Q: What does r²SCAN give for Ba4PBiO (I4mm)?
A: The length of lattice vector a is 5.178 Å, the unit-cell edge length c is 18.38 Å, the D_calc is 5.427 g cm⁻³ and the mean nearest-neighbor separation is 2.904 Å.

Task: estimate the r²SCAN result for CdB2GeO6 (R-3).
Answer: volume per atom 9.7 Å³/atom

Q: What does r²SCAN give for orthorhombic La3Y3Hg3Mg2Al (Imm2, orthorhombic)?
A: The volume per atom is 28.0 Å³/atom.

Task: estimate the SG4 result for trigonal Sn6STe5 (P-3m1, trigonal) (2 GPa) (remark: without LO-TO splitting).
Answer: highest Γ-point phonon frequency 194 1/cm

Task: estimate the PBEsol result for tetragonal Cs2NaAuO (P4/mmm, tetragonal) (remark: without LO-TO splitting).
Answer: highest Γ-point phonon frequency 424 1/cm

Q: What does r²SCAN+D3(BJ) give for SrZnC2O6 (R-3)?
A: The electron effective mass is 0.93 m_0.

Q: What does HSE12 give for monoclinic Cs2SrZn2Se2S2 (C2/m, monoclinic) (remark: doubtful: it includes the strain energy of another functional's geometry)?
A: The mixing energy relative to Cs2SrZn2Se4 and Cs2SrZn2S4 in the C2/m structure is -5.570 meV/atom.

Task: estimate the PBEsol result for monoclinic ZnInGaSnN4 (Pm, monoclinic).
Answer: volume per atom 13.4 Å³/atom

Task: estimate the HSE06 result for orthorhombic MnSn2 (Pnnm, orthorhombic) (remark: not the ground state; doubtful: it relaxed to a cell whose proportions differ from the given one's by over 8%).
Answer: heat of formation 0.12 eV per atom
Experimentally, MnSn2 (tetragonal, I4/mcm) has a formation enthalpy of -27.4 kJ/mol (298 K).

Task: estimate the PET-OMat-S (machine-learned potential) result for monoclinic CoAuBi3 (P2_1/m, monoclinic) (biaxial ε∥ = +2%, (001) plane).
Answer: lowest ω_opt(Γ) (< 0 if imaginary) 25.27 1/cm

Task: estimate the SevenNet-0 (machine-learned potential) result for monoclinic Li4TiSnO6 (C2/m, monoclinic).
Answer: heat of formation -2.26 eV per atom

Task: estimate the LDA (VWN) result for V5Ru (Cmmm).
Answer: electronic density of states near the Fermi level (within about 0.2 eV) 0.964 states/eV per atom